- junction between KTaO3 and SrZr0.75Ge0.25O3 on SrZr0.75Ge0.25O3(001): a dielectric-dependent hybrid + SOC (remark: this method failed a lab check: barrier for electrons) electron barrier from the first layer into the second 2.170 eV
- junction between LaInO3 and SrHfO3 on SrHfO3(001): a dielectric-dependent hybrid + SOC (remark: this method failed a lab check: barrier for electrons) electron barrier from the first layer into the second 0.958 eV